{"compound": "S₂SeTeZn₄", "space_group": "#6", "method": "vdW-DF3-opt1", "volume [Å³ per atom]": 22.2}
{"compound": "IrLa₆O₁₂", "space_group": "#148", "method": "PBEsol+SOC", "largest spin moment on one atom [μB]": 1.297, "largest orbital moment on one atom, in size [μB]": 0.117}